Compound & Functional & Result \\
\hline
H–Si–S–Si–OH dimers & DFT (PBE) & strain and crowding energy 0.08 eV per dimer \\
surface with H3C–Si(O)–Si–Cl dimers under +1% strain & DFT (PBE) & strain and crowding energy 0.99 eV per dimer; ionisation energy 4.82 eV \\
Si–NH–Si dimer capped with H (left) and Br (right) at +0.5 percent applied strain & DFT (PBE) & strain and crowding energy 0.16 eV per dimer; ionisation energy 4.66 eV \\
silicon dimer functionalized with NC– (left) and –CN (right) at a strain of +1% & DFT (PBE) & strain and crowding energy 0.48 eV per dimer; ionisation energy 8.47 eV \\
H-Si-CH2-Si(O)-OCH3 dimer structure at a strain of −1% & DFT (PBE) & strain and crowding energy 1.11 eV per dimer; ionisation energy 3.52 eV \\
H3CO-Si(O)(O)-Si-CH3 dimer structure at ε = +0.5% & DFT (PBE) & strain and crowding energy 0.78 eV per dimer \\
H3CO–Si(NH)–O–Si–CN surface dimer at +1.5% strain & DFT (PBE) & strain and crowding energy 0.66 eV per dimer; ionisation energy 5.35 eV \\
H3C–Si(O)(O)–O–Si(O)(O)–NH2 dimers at +0.5% strain & DFT (PBE) & strain and crowding energy 1.26 eV per dimer; ionisation energy 3.82 eV \\
+1% strained Si surface made up of F-Si-Si-Br dimers & DFT (PBE) & strain and crowding energy 0.17 eV per dimer; ionisation energy 5.76 eV \\
H–Si(O)–O–Si–H dimer structure strained to +1% & DFT (PBE) & strain and crowding energy 0.78 eV per dimer; ionisation energy 4.95 eV \\
+2%-strained surface with H-Si-O-Si-OCH3 dimer units & DFT (PBE) & strain and crowding energy -0.08 eV per dimer; ionisation energy 4.02 eV \\